First-principles data

r2SCAN gives trigonal BiSnSbO₆ (P312) an electron density-of-states effective mass of 0.48 m0, a CB effective density of states at 300 K of 8.3e+18 cm⁻³, a ΔE to next CB of 1.97 eV, a valence-band hole effective mass of 0.69 m0, a valence band DOS mass of 1.1 m0 and an effective valence band density of states (300 K) of 2.8e+19 cm⁻³.